Q: What does GFN1-xTB (tight binding) give for monoclinic gallium aluminum arsenide (GaAlAs₂) (space group Cm)?
A: The energy difference ΔE with respect to the Cm ordered configuration is 3.320 meV per atom.

Task: estimate the PBE+D3(BJ) result for orthorhombic gallium aluminum phosphide (GaAl₂P₃) (space group Cmc2₁) (Cmc21 order with 56% unlike pairs) (remark: doubtful: it includes the strain energy of another functional's geometry).
Answer: energy difference ΔE with respect to the Cm ordered configuration 0.466 meV per atom

Task: estimate the PBEsol result for rhombohedral Al₂PAs (space group R3m).
Answer: energy difference ΔE with respect to the Cm ordered configuration 3.743 meV per atom

Q: What does PBE give for Ge2Sb2Te5 (space group P-1) (remark: doubtful: the cells may differ in a second way, such as a distortion that only some of them made, so their differences needn't come from the stated change)?
A: The energy difference ΔE with respect to the Cm ordered configuration is 17.01 meV per atom.

Q: What does SevenNet-l3i5 (machine-learned potential) give for orthorhombic NbWCN (space group Pmn2₁)?
A: The energy difference ΔE with respect to the Cm ordered configuration is 52.38 meV per atom.

Task: estimate the PBE result for In5NP3As (space group P1) (P1 order).
Answer: energy difference ΔE with respect to the Cm ordered configuration -0.769 meV per atom

Q: What does r²SCAN give for monoclinic scandium indium nitride (ScInN₂) (space group C2/m) (remark: doubtful: it includes the strain energy of another functional's geometry)?
A: The energy difference ΔE with respect to the Cm ordered configuration is -5.560 meV per atom.

Q: What does PBEsol give for orthorhombic Hg₂SSe (space group Pmn2₁)?
A: The energy difference ΔE with respect to the Cm ordered configuration is -1.028 meV per atom.

Q: What does PET-OMat-S+D3(BJ) (machine-learned potential) give for In2GaAlN4 (space group P1) (P1 order with 67% unlike pairs)?
A: The energy difference ΔE with respect to the Cm ordered configuration is -0.145 meV per atom.